* Zr3STe5 [P3m1]: DFT-LDA computed band gap 0.0 eV
* PtTa [Cmcm], -1.5% biaxial strain in the (010) plane: PET-OMAD-S (machine-learned potential) lowest Γ-point phonon frequency excluding acoustic modes (imaginary reported as negative) 91.60 1/cm
* Zn₂AuCaGe [I4mm]: hybrid DFT (HSE06) lowest Γ-point phonon frequency excluding acoustic modes (imaginary reported as negative) 72.40 1/cm
* iron orthotantalate [I-4m2], -1.2% biaxial strain in the (001) plane: DFT (r2SCAN) net magnetization 0.0 μB per atom